Simulation summary

reaction MoCp(CO)2(NO)* → MoCp(CO)(NO)* + CO* on Mo(321); rev-vdW-DF2 (remark: the barrier may be too low, as DFT didn't follow the whole path; it probably has a faster way to split); Mo–C distance in the transition state, breaking bond 2.65 Å; rigid-slab imaginary frequency at the first-order saddle point, given as a positive number 61 cm^-1; total net Bader charge of the adsorbed species in the TS geometry -3.22 e; zero-point vibrational energy correction to the forward reaction barrier -0.03 eV